crystal, system, theory, remark, log10 of the zero-point-corrected forward rate per second (at 125 °C), log10 of the zero-point-corrected forward rate per second (at 400 °C), log10 of the zero-point-corrected reverse rate per second (at 125 °C), log10 of the zero-point-corrected reverse rate per second (at 400 °C)
a Si dangling bond (backed by three O) near the interface of SiO2 on Si(001) under 1.5% biaxial compression, "3.6 Å into the amorphous SiO2 from interface 2, total charge 0, reaction: Si• + H2 → Si-H + H", HISS + transition-state theory with a kT/h prefactor, one path at one site in one model; an end point may not be fully relaxed; the same calculation in HSE06 missed its lab check, 8.3, 10.4, 10.4, 11.6